Computed values

formula, case, theory, AMSET p-type PF_best/PF_worst at 300 K and the optimal doping for the best axis, "dimensionless figure of merit at 300 K, optimized over hole concentration, for an assumed phonon thermal conductivity", hole deformation potential Ξ_h [eV], ε_∞ used in AMSET
alpha-germanium monosulfide, "temperature: 300, carriers: holes, doping: 19", r²SCAN, 2.0, 0.24, 2.1, 10.6